At the r²SCAN level, Y2Pt3InAl4 intermetallic (space group P-4m2) shows a nearest-neighbour Pt–Al distance of 2.41 Å, a nearest-neighbour In–Al distance of 2.65 Å and a nearest-neighbour Y–Pt distance of 3.21 Å. According to r²SCAN, the calcium europium vanadium oxide Ca2EuV2O8 (space group R-3m) has a nearest-neighbour V–O distance of 1.71 Å, a nearest-neighbour Ca–O distance of 2.27 Å and a nearest-neighbour Eu–O distance of 2.52 Å. At the r²SCAN level, NiIrSi2 (space group Pmm2) shows a nearest-neighbour Ni–Si distance of 2.29 Å and a nearest-neighbour Ir–Si distance of 2.45 Å. At the r2SCAN+rVV10 level, Na6GeI8 (space group Fm-3m) shows a nearest-neighbour Ge–I distance of 3.04 Å and a nearest-neighbour Na–I distance of 3.17 Å. At the r²SCAN level, the lanthanum platinum gold germanide La2PtAuGe4 (space group Amm2) shows a nearest-neighbour Pt–Ge distance of 2.48 Å, a nearest-neighbour Au–Ge distance of 2.50 Å, a nearest-neighbour La–Ge distance of 3.25 Å and a nearest-neighbour La–Au distance of 3.35 Å. According to r²SCAN, Sr2Ca6Au intermetallic (space group Fm-3m) has a nearest-neighbour Ca–Au distance of 2.92 Å and a nearest-neighbour Sr–Ca distance of 4.09 Å. At the r2SCAN+U level, Ba2YCr3O7 (space group Pmmm) shows a nearest-neighbour Cr–O distance of 1.96 Å, a nearest-neighbour Y–O distance of 2.41 Å and a nearest-neighbour Ba–O distance of 2.77 Å. According to r²SCAN, Pt6CuGa intermetallic (space group Fm-3m) has a nearest-neighbour Pt–Cu distance of 2.75 Å, a nearest-neighbour Pt–Ga distance of 2.75 Å and a NN Pt–Pt separation of 2.75 Å. At the r²SCAN level, the praseodymium holmium sulfide PrHoS3 (space group Cmcm) shows a nearest-neighbour Ho–S distance of 2.65 Å and a nearest-neighbour Pr–S distance of 2.82 Å. At the r²SCAN level, NbFeIrGa intermetallic (space group F-43m) shows a nearest-neighbour Fe–Ga distance of 2.66 Å, a nearest-neighbour Ir–Ga distance of 2.66 Å and a nearest-neighbour Nb–Fe distance of 2.66 Å. At the r²SCAN level, the rubidium gold plutonium oxide Rb2AuPuO6 (space group I4/mmm) shows a nearest-neighbour Pu–O distance of 1.83 Å, a nearest-neighbour Au–O distance of 1.98 Å and a nearest-neighbour Rb–O distance of 2.95 Å. At the r2SCAN+U level, the sodium manganese plutonium oxide Na3Mn2PuO6 (space group C2/m) shows a nearest-neighbour Pu–O distance of 2.15 Å, a nearest-neighbour Mn–O distance of 2.22 Å and a nearest-neighbour Na–O distance of 2.40 Å. According to r²SCAN, Sr2RhPt3Sn4 intermetallic (space group P-4m2) has a nearest-neighbour Pt–Sn distance of 2.66 Å, a nearest-neighbour Rh–Sn distance of 2.66 Å and a nearest-neighbour Sr–Sn distance of 3.50 Å. According to r2SCAN+U, the cesium nickel cobalt fluoride Cs2NiCo3F12 (space group C2/m) has a nearest-neighbour Co–F distance of 1.89 Å, a nearest-neighbour Ni–F distance of 1.97 Å and a nearest-neighbour Cs–F distance of 3.07 Å. According to r2SCAN+U+rVV10, the strontium iron chloride SrFeCl4 (space group I4122) has a nearest-neighbour Fe–Cl distance of 2.31 Å and a nearest-neighbour Sr–Cl distance of 2.93 Å. At the r²SCAN level, Ce3PtIn11 intermetallic (space group P4/mmm) shows a nearest-neighbour Pt–In distance of 2.80 Å, a NN In–In separation of 3.01 Å and a nearest-neighbour Ce–In distance of 3.26 Å.